Calculated properties

LDA run on TiSi2-type TiGe2, biaxial ε_∥ = -1%, (001) plane finished: density of states N(E) averaged over approximately E_F ± 0.2 eV = 0.351 states/eV per atom, elastic strain energy = 2.591 meV atom⁻¹, mean in-plane stress σ_∥ (positive = tensile) = -2.661 GPa
optB88-vdW run on Rh1 V1 Zn1 (space group P4/nmm), biaxial ε_∥ = -2%, (001) plane (remark: doubtful: the average over energy may be far from the value at the Fermi level itself, and can even change the other way) finished: density of states N(E) averaged over approximately E_F ± 0.2 eV = 0.675 states/eV per atom
vdW-DF3-opt2 run on C3 Cr1 Mo1 W1 (space group P-6) finished: density of states N(E) averaged over approximately E_F ± 0.2 eV = 0.238 states/eV per atom
r2SCAN+SOC run on Mg1 Se5 Sn4 (space group R-3m) finished: density of states N(E) averaged over approximately E_F ± 0.2 eV = 0.025 states/eV per atom
MS0 run on Mo1 Ru1 Ta1 V1 (space group P4mm) finished: density of states N(E) averaged over approximately E_F ± 0.2 eV = 0.355 states/eV per atom, ⟨v_F⟩ = 4.032 10⁵ m/s
LDA run on Co1 Mo1 Nb2 (space group P4/mmm), ε_[001] = +2.4%, uniaxial finished: density of states N(E) averaged over approximately E_F ± 0.2 eV = 1.020 states/eV per atom, ⟨v_F⟩ = 2.893 10⁵ m/s, largest local spin magnetic moment μ_spin = 0.000 μB
r²SCAN run on Pt1 Sc1 Sn1 (space group F-43m) finished: density of states N(E) averaged over approximately E_F ± 0.2 eV = 0.832 states/eV per atom, ⟨v_F⟩ = 3.839 10⁵ m/s, direction-averaged Drude plasma frequency = 4.334 eV, mean ρ_0 × λ over crystal directions = 11.97 10⁻¹⁶ Ω m²
TPSS run on cubic Laves phase TiCo2 finished: density of states N(E) averaged over approximately E_F ± 0.2 eV = 1.389 states/eV per atom
GGA-PBEsol run on Ag4 Ba1 Sr1 (space group Immm), cell parameters taken from BaSrCu4 finished: density of states N(E) averaged over approximately E_F ± 0.2 eV = 0.432 states/eV per atom
r2SCAN-L run on Al2 La1 Zn3 (space group P6/mmm) finished: density of states N(E) averaged over approximately E_F ± 0.2 eV = 0.500 states/eV per atom
r2SCAN+D3(BJ) run on Pt3 S2 Se3 Te1 (space group P3m1) finished: density of states N(E) averaged over approximately E_F ± 0.2 eV = 0.140 states/eV per atom
HSE run on Ga1 In5 (space group C2/m) finished: density of states N(E) averaged over approximately E_F ± 0.2 eV = 0.360 states/eV per atom
LDA run on Ag1 Al2 Cu1 (space group P63mc) finished: density of states N(E) averaged over approximately E_F ± 0.2 eV = 0.232 states/eV per atom
WC run on Co2 Hf1 Si2 (space group I4/mmm), 2 GPa finished: density of states N(E) averaged over approximately E_F ± 0.2 eV = 0.497 states/eV per atom
HSE12 run on Cu1 Sc3 Si2 Y3 (space group P-62m) finished: density of states N(E) averaged over approximately E_F ± 0.2 eV = 0.951 states/eV per atom
WC run on Mg1 N1 Y3 (space group Pm-3m) (remark: doubtful: the average over energy may be far from the value at the Fermi level itself, and can even change the other way) finished: density of states N(E) averaged over approximately E_F ± 0.2 eV = 1.048 states/eV per atom